First-principles data

Formula & Symmetry & System & Theory & Partial charge on rhodium from Bader analysis [e] & Local magnetic moment on Rh [μ_B] & V_rel [Å^3] & Nearest Rh–N separation [Å] & Nearest Rh–Zr separation [Å] \\
\hline
zirconium nitride & Fm-3m, cubic & added Rh atom, occupying a N site after displacing its N atom & DFT-r2SCAN & -1.32 & 0 & 24.6 & 1.97 & 2.40 \\